* monoclinic Ni₃CoGe₂Si₂ in Pm: DFT (LDA) (remark: doubtful: it includes the strain energy of another functional's geometry) E_f -0.49 eV atom⁻¹